reaction MoCp(CO)2(NO)* → Mo(CO)2(NO)* + (Cp)* on Mo(110) precovered with 1.7 (Cp) per nm², 1.75 nm² cell / harmonic transition-state theory on RPBE//rev-vdW-DF2 (remark: the barrier may be too high, as the path starts above the reactants' lowest state; may be too fast, as any rise to the separated fragments isn't counted) / log10 of the unblocked reaction probability per gas-surface encounter at 300 °C (no blocking by the layer): -6.1
the reaction Ru(EtCp)(dmpd)* → Ru(CH3C(CH)CHC(CH2)CH3)(EtCp)* + H* on Ru(0001) precovered with 1.3 dmpd per nm², 1.59 nm² cell, dmpd: 2,4-dimethylpentadienyl / harmonic transition-state theory on RPBE//rev-vdW-DF2 (remark: any barrier to entering the layer is left out; may be too fast, as any rise to the separated fragments isn't counted) / log10 of the unblocked reaction probability per gas-surface encounter at 300 °C (no blocking by the layer): -27.3